First-principles data

Compound & System & Method & Remark & Hirshfeld atomic spin moment, Sn [Bohr magnetons] & net spin moment [Bohr magnetons] \\
\hline
single Sn atom on freestanding 1T-HfSe2 monolayer with two Se vacancies at nearest sites on opposite faces & at its landing site & r2SCAN+rVV10 & the spin state depends on the k-mesh & 0.87 & 2 \\